| compound | system | theory | remark | thermodynamic energy threshold E_thr at 0 K [eV] |
|---|---|---|---|---|
| the gas-phase dissociative electron attachment e⁻ + BiF3 → BiF2⁻ + F | - | r2SCAN-D4//ωB97X-D3(BJ) | not checked against measurements; a ground state's spin is unsure | 2.69 |
| the gas-phase ion-pair formation e⁻ + Mo(C4H6)(CO)3 → Mo(CO)3⁻ + 1,3-C4H6⁺ + e⁻ | ligand: butadiene | PBE0-D3(BJ)//ωB97X-D3(BJ) | not checked against measurements | 9.73 |